DFT results

When AgAl5 (space group P4/mmm) is calculated with DFT (r2SCAN), the CIE L* is 93, the a* (CIELAB colour) is -1, the CIELAB b* is -3 and the metric chroma C*ab is 3.
We ran DFT (r2SCAN) on MgFePdPt (space group F-43m) and found that its density of states at the Fermi energy including spin-orbit interaction is 0.71 per eV per atom.
When Co2Pt9Cu (space group P4/mmm) is calculated with DFT (r2SCAN), the G-modulus is 90.6 GPa, the Young modulus is 242 GPa, the Poisson's ratio σ is 0.33, the ρ is 18.5 g/cm³, the bulk modulus B is 243 GPa and the A^U is 0.29.
We ran r2SCAN+rVV10 on IrBrCl6 (space group C2/c) and found that its mean atoms-in-molecules (AIM) charge on Ir is 1.35 e, its mean atoms-in-molecules (AIM) charge on Br is 0.27 e and its mean atoms-in-molecules (AIM) charge on Cl is -0.27 e.